[DFT-PBEsol] Rb2CdZrO4 (I-4): bulk modulus = 40 GPa
[DFT-PBEsol] YCoBN (P4/nmm): bulk modulus = 210 GPa
[DFT-r2SCAN] TiNb3 (P4/mmm): bulk modulus = 159 GPa
[DFT-PBEsol] WMoRu4Ir2 (Amm2): bulk modulus = 353 GPa
[DFT-HSE06] SrAg4P2 (R-3m): bulk modulus = 69 GPa
[EAM (force field)] Co4Pt (Immm): bulk modulus = 185 GPa
[PET-OMat-S (machine-learned potential)] Y4Ru3Pd (P4/mmm): bulk modulus = 105 GPa
[DFT-PBEsol] Ti2GaN (R-3m): bulk modulus = 167 GPa; vs measured: Ti2GaN (P63/mmc): bulk modulus = 189 GPa (anvil cell compression)
[MACE-MPA-0 (machine-learned potential)] Mn5Ir (C2/m) (remark: not the ground state): bulk modulus = 162 GPa
[PET-OMAD-S (machine-learned potential)] BeAg2TiS4 (I-42m): bulk modulus = 76 GPa
[PET-OMat-S (machine-learned potential)] ZrHfNiSi3 (Amm2): bulk modulus = 121 GPa
[PET-OMat-S (machine-learned potential)] Li2HgSiS2Se2 (C2): bulk modulus = 36 GPa